Computed values

We ran MACE-MPA-0 (machine-learned potential) on Ca2Ag2Bi2Se3S3 in Pm and found that its formation energy per atom is -0.86 eV atom⁻¹.
When C3H20Cl2N2O5Pt in P-1 (at 2 GPa) is calculated with r2SCAN+D3(BJ), the lowest Γ-point phonon frequency excluding acoustic modes (imaginary reported as negative) is -110.8 cm⁻¹.
We ran SCAN on Ir4In3Sn3 in P2/m and found that its N(E) within ~0.2 eV of EF is 0.331 states/eV per atom.
We ran vdW-DF2 on Fe3NiSi4 in R3 (remark: doubtful: it includes the strain energy of another functional's geometry) and found that its formation energy per atom is -0.04 eV atom⁻¹.
We ran PBEsol+DMFT on FeAlSn in I4mm (same cell size and shape as FeAlGe) and found that its largest paramagnetic-state d-shell local moment at long times is 0.610 Bohr magnetons, its maximum equal-time d-shell moment is 1.664 Bohr magnetons and its ratio of the quasiparticle effective mass to the band mass is 2.298.
When rhombohedral BiFeO3 in R3c (+4.5% shear strain between [1-100] and [0001]) is calculated with DFT-PBEsol (remark: doubtful), the electron effective mass is 5.21 m_e.
When Lu2ScAlO6 in C2/m is calculated with rev-vdW-DF2 (remark: doubtful: it includes the strain energy of another functional's geometry), the formation energy per atom is -3.57 eV atom⁻¹.
When Hf2ReS3Se3 in Cm is calculated with rev-vdW-DF2, the N(E) within ~0.2 eV of EF is 0.224 states/eV per atom.
We ran rev-vdW-DF2 on N2Te3O in Cc and found that its N(E) within ~0.4 eV of EF is 0.200 states/eV per atom.
When Mo4TaN4 in I4/m is calculated with hybrid DFT (HSE06), the theoretical VBM–CBM gap is 0.00 eV.
We ran DFT (LDA) on TaTi2SiC4 in P3m1 ((10-10) plane strained biaxially by -4.5%, remaining dimensions unchanged) and found that its N(E) within ~0.2 eV of EF is 0.274 states/eV per atom.
When H-type lanthanum disilicate in P-1 (+1.6% uniaxial strain parallel to [010]) is calculated with DD-RSH-CAM, the theoretical VBM–CBM gap is 8.55 eV.
When Rb2NaCoH6 in P-3m1 is calculated with DFT-PBEsol, the energy at which optical absorption first reaches 10 per micrometre is 3.802 eV, the reflectance at 589 nm is 11.01 %, the index of refraction at 589 nm is 1.991, the Im(ñ) at 589 nm is 0.052, the index of refraction at 193 nm is 1.328 and the Im(ñ) at 193 nm is 0.632.
We ran hybrid DFT (HSE06) on La2Hf2SiO9 in C2/m (same cell size and shape as La2Ti2SiO9) and found that its theoretical minimum direct band gap is 5.592 eV.
When La6Sn3S2 in I4/mmm is calculated with hybrid DFT (HSE06), the theoretical VBM–CBM gap is 0.00 eV.
When Mg4Ge3Se5Te2 in R3m is calculated with SCAN, the electron effective mass is 0.25 m_e.